SCAN predicts that MnPdPtO<sub>6</sub> [P312, no. 149] has a largest local magnetic moment (spin contribution) of 2.764 Bohr magnetons.